Simulation summary

Calculations on Sr-doped polar orthorhombic (Pca2_1) ZrO2 with Sr on 3.12% of cation sites, compensating vacancies on 1.56% and uncompensated vacancies on 3.12% of the O sites (stress-free, one SQS (Zr31SrO61), homogeneous switching, polar layers become spacers and spacers become polar) with DFT (LDA) (remark: the same calculation in r2SCAN+rVV10 missed its lab check; real films switch at far lower fields) yield an intrinsic coercive field from the maximum slope of the switching path, forward of 7.5 MV/cm and an intrinsic coercive field from the maximum slope of the switching path, backward of 5.5 MV/cm. Calculations on the third transition state (TS3) in the mechanism by which HF breaks the Al–P bond of AlCl2(H2O)-PH2 (a cluster representing AlP) in water (3 further explicit waters, etchant at 1 mol/L, a path on which the metal first binds the new group; at this point: Al-P breaks) with B3LYP-D4/C-PCM yield an Al–P distance to the leaving group of 2.976 Å and a magnitude of the imaginary wavenumber of 56 cm⁻¹. With binary-encounter-Bethe (BEB) theory on G0W0 levels//ωB97X-D3(BJ), we obtain for gaseous GeOF (name: fluorooxogermanium) (remark: not checked against measurements) a position of the maximum in the electron ionisation cross-section of 89 eV. With rev-vdW-DF2//r2SCAN+rVV10, we obtain for the reaction ZrI2* + 2 F* → Zr vacancy + ZrF2I2(g) at a top Zr atom (originally bonded to 6 F) on ZrF4(-111) in the β phase (1.80 nm² surface cell) (remark: not checked against measurements) an energy change on desorption of the etch product of 1.45 eV.